First-principles data

We ran r2SCAN meta-GGA on a two-dimensional crystal of Sn2SeTe (biaxially strained in plane by -2.4%) and found that its energy relative to the unstrained cell is 10.32 meV/atom and its mean in-plane stress, positive in tension is -2.908 N/m.
We ran MACE-MPA-0 (machine-learned potential) on tetragonal Zr4Pd5In (P4/mmm) (uniaxial strain ∥ [110]: +2%, transverse dimensions constant) and found that its energy relative to the unstrained cell is 3.360 meV/atom and its uniaxial stress, positive in tension is 2.780 GPa.
When hexagonal GdH3 (P63/mmc) (biaxially strained by -1% in the (0001) plane) is calculated with PET-OMat-S (machine-learned potential), the energy relative to the unstrained cell is 1.525 meV/atom and the mean in-plane stress, positive in tension is -2.482 GPa.
We ran DFT (PBEsol) on Cs2UO2Cl4 (C2/m) (+2.25% biaxial strain in the (001) plane) and found that its energy relative to the unstrained cell is 1.852 meV/atom and its mean in-plane stress, positive in tension is 0.441 GPa.